In3AlAs4 (P-43m)
functional: PW91
alloy formation enthalpy from the F-43m parent compounds InAs and AlAs: 11.24 meV atom⁻¹

InAl3As4 (P-43m)
functional: HSE03
remark: doubtful: it includes the strain energy of another functional's geometry
alloy formation enthalpy from the F-43m parent compounds InAs and AlAs: 11.05 meV atom⁻¹